Calculated properties

Compound; Case; Method; Remark; Result
the reaction CH3CHCH* → CH3CCH* + H* on Al-terminated Al3Ta(110); -; harmonic transition-state theory on r²SCAN+rVV10//rev-vdW-DF2; the same calculation in rev-vdW-DF2 missed its lab check on barriers; "log10 k_fwd (s⁻¹) at 200 °C 1.7; log10 k_fwd (s⁻¹) at 300 °C 3.5; log10 k_fwd (s⁻¹) at 400 °C 4.8; log10 of the reverse rate constant in s⁻¹ at 300 °C, per site at unit coverages 8.9"
bond scission of adsorbed NHN that gives N2* and H* on molybdenum (111); -; harmonic transition-state theory on RPBE//rev-vdW-DF2; -; "log10 k_fwd (s⁻¹) at 200 °C 8.3; log10 k_fwd (s⁻¹) at 300 °C 9.2; log10 k_fwd (s⁻¹) at 400 °C 9.8; log10 of the reverse rate constant in s⁻¹ at 300 °C, per site at unit coverages 2.8"
CH3NHCH2* ⟶ CH3NHCH* + H* at the Ni-terminated (100) facet of δ-phase Ni2Si (lattice constants b < a < c); -; harmonic transition-state theory on optB88-vdW//rev-vdW-DF2; the same calculation in rev-vdW-DF2 missed its lab check on barriers; "log10 k_fwd (s⁻¹) at 200 °C 5.6; log10 k_fwd (s⁻¹) at 300 °C 7.0; log10 k_fwd (s⁻¹) at 400 °C 8.0; log10 of the reverse rate constant in s⁻¹ at 300 °C, per site at unit coverages 9.2"
RhCl(CO)2* + BH2* → Rh(CO)2* + BH2Cl* on Rh(211); -; harmonic transition-state theory on rev-vdW-DF2; this method missed its lab check on barriers; "log10 k_fwd (s⁻¹ per site, unit coverages) at 200 °C 2.4; log10 k_fwd (s⁻¹ per site, unit coverages) at 300 °C 4.2; log10 k_fwd (s⁻¹ per site, unit coverages) at 400 °C 5.5; log10 of the reverse rate constant in s⁻¹ at 300 °C, per site at unit coverages 7.1"
the reaction cyclo[CH2CH2CH2CH2CH2]* → cyclo[CH2CH2CH2CH2CH]* + H* on Si-terminated NbSi2(10-12); -; harmonic transition-state theory on r²SCAN+rVV10//rev-vdW-DF2; the same calculation in rev-vdW-DF2 missed its lab check on barriers; "log10 k_fwd (s⁻¹) at 200 °C 0.4; log10 k_fwd (s⁻¹) at 300 °C 2.3; log10 k_fwd (s⁻¹) at 400 °C 3.7; log10 of the reverse rate constant in s⁻¹ at 300 °C, per site at unit coverages -1.7; log10 of the reaction probability per incident gas molecule at 300 °C -9.8"
bond scission of adsorbed CH3N(CH3)CHO that gives CH3N(CH3)CO* and H* on copper (111); -; harmonic transition-state theory on rev-vdW-DF2; this method missed its lab check on barriers; "log10 k_fwd (s⁻¹) at 200 °C 3.0; log10 k_fwd (s⁻¹) at 300 °C 4.7; log10 k_fwd (s⁻¹) at 400 °C 5.9; log10 of the reverse rate constant in s⁻¹ at 300 °C, per site at unit coverages 7.3; log10 of the reaction probability per incident gas molecule at 300 °C -6.8"
reaction W((CH3)3CN)2(N(CH3)2)2* → W(CH3C(CH2)(CH3)N)((CH3)3CN)(N(CH3)2)2* + H* on Si-terminated tetragonal WSi2(112); -; harmonic transition-state theory on r²SCAN+rVV10//rev-vdW-DF2; the same calculation in rev-vdW-DF2 missed its lab check on barriers; "log10 k_fwd (s⁻¹) at 200 °C -2.6; log10 k_fwd (s⁻¹) at 300 °C 0.1; log10 k_fwd (s⁻¹) at 400 °C 2.0; log10 of the reverse rate constant in s⁻¹ at 300 °C, per site at unit coverages -9.4; log10 of the reaction probability per incident gas molecule at 300 °C 0.0"
CHNH2(ads) → NH2(ads) + CH(ads) on Si-terminated t-MoSi2(112); -; harmonic transition-state theory on optB88-vdW//rev-vdW-DF2; "the same calculation in rev-vdW-DF2 missed its lab check on barriers; the surface itself rearranges"; "log10 k_fwd (s⁻¹) at 200 °C 7.1; log10 k_fwd (s⁻¹) at 300 °C 8.1; log10 k_fwd (s⁻¹) at 400 °C 8.8; log10 of the reverse rate constant in s⁻¹ at 300 °C, per site at unit coverages -5.8"
reaction CoCp(CO)2* → Co(CO)2* + (Cp)* on Co/Si-terminated CoSi2(110); -; harmonic transition-state theory on RPBE//rev-vdW-DF2; it probably has a faster way to split; "log10 k_fwd (s⁻¹) at 200 °C 11.5; log10 k_fwd (s⁻¹) at 300 °C 11.9; log10 k_fwd (s⁻¹) at 400 °C 12.2; log10 of the reverse rate constant in s⁻¹ at 300 °C, per site at unit coverages 6.7; log10 of the reaction probability per incident gas molecule at 300 °C -4.1"
scission of surface-bound Al(CH3)2Cl2 into surface-bound Al(CH3)Cl2 and CH3 on the Al/Sc termination of Al3Sc(111); -; harmonic transition-state theory on optB88-vdW//rev-vdW-DF2; "the same calculation in rev-vdW-DF2 missed its lab check on barriers; a lower path, on which other bonds change too, may exist; only an estimate, as no saddle converged"; "log10 k_fwd (s⁻¹) at 200 °C 1.2; log10 k_fwd (s⁻¹) at 300 °C 2.9; log10 k_fwd (s⁻¹) at 400 °C 4.2; log10 of the reverse rate constant in s⁻¹ at 300 °C, per site at unit coverages 1.9"
the reaction Ru(CH3C(CH)CHC(CH2)CH3)(dmpd)* → Ru(dmpd)* + CH3C(CH)CHC(CH2)CH3* on Ru(0001); dmpd: 2,4-dimethylpentadienyl; harmonic transition-state theory on rev-vdW-DF2; this method missed its lab check on barriers; "log10 k_fwd (s⁻¹) at 200 °C 8.1; log10 k_fwd (s⁻¹) at 300 °C 9.1; log10 k_fwd (s⁻¹) at 400 °C 9.9; log10 of the reverse rate constant in s⁻¹ at 300 °C, per site at unit coverages 5.1"
cyclo[CH(SiI)CHCHCHCH](ads) → cyclo[CH(Si)CHCHCHCH](ads) + I(ads) over Si-terminated Mo3Si (110); -; harmonic transition-state theory on r²SCAN+rVV10//rev-vdW-DF2; the same calculation in rev-vdW-DF2 missed its lab check on barriers; "log10 k_fwd (s⁻¹) at 200 °C 9.8; log10 k_fwd (s⁻¹) at 300 °C 10.7; log10 k_fwd (s⁻¹) at 400 °C 11.4; log10 of the reverse rate constant in s⁻¹ at 300 °C, per site at unit coverages 9.8"